- MoSi<sub>8</sub>W<sub>3</sub>(010) [Cmmm, No. 65], 7.8 Å thin film: GGA-PBEsol surface energy 2.72 J/m2
- F<sub>6</sub>NiPt [R-3, No. 148]: WC largest spin moment on one atom 1.578 μB
- orthorhombic tridymite (O<sub>2</sub>Si) [C222<sub>1</sub>, No. 20], (110)-oriented surface, 13.2 Å thin film: GGA-PBE electron affinity 4.92 eV; vs measured: O2Si (amorphous): electron affinity 0.9 eV (300 K, approximate)
- LiCaN [Pnma], (010) surface, 7.3 Å film: GGA-PBEsol surface energy 1.05 J/m2